MgO (P42/mnm) by PBEsol -> lowest optical-branch frequency at the BZ center (negative for an imaginary mode) 103.3 cm⁻¹
In₄Te₅O (Cm) by r2SCAN -> mean atomic volume 36 Å³ per atom
W₃MoSe₅Te₃ (Pm) by HSE06 -> computed energy band gap 1.1 eV
AuCo2Sn (P-6m2) by PBEsol -> mean atomic volume 16 Å³ per atom
InGaAlAs₃ (Cm) by PBEsol -> mean atomic volume 25 Å³ per atom
MoSnS₄ (C2/m) by PBE -> computed energy band gap 0.0 eV
SrAl2NbO6 (I-42m) by r2SCAN -> mean atomic volume 10 Å³ per atom
InAl₂As₃ (P3m1), constrained to the InAl₂P₃ lattice by PBE -> hole eff. mass (directional harmonic avg.) 0.222 m0